DFT results

According to r²SCAN+rVV10, a-Hf19.7Si10.8Lu3.4O66.1 (remark: a learned potential made the glass) has a mass density ρ_m of 6.931 g cm⁻³, a modulus of elasticity of 103.782 GPa, a mean cation coordination number of 5.505, an average bond length of 2.005 angstrom and a formation energy relative to the pure elements of -3.455 eV per atom.

According to r²SCAN+rVV10, amorphous In54Sn31Zr15 oxide (remark: a learned potential made the glass) has a dens. of 6.54 g cm⁻³.

According to r²SCAN+rVV10, a-Hf18.3Zr9.7Si5.3O66.7 (remark: a learned potential made the glass) has a dens. of 7.18 g cm⁻³.

According to a learned potential, a-Si21.6Y15O58.3N5.1 has a ρ_mass of 3.609 g cm⁻³, an atomic density (N) of 73.728 atoms/nm³ and a mean cation coordination number of 5.059.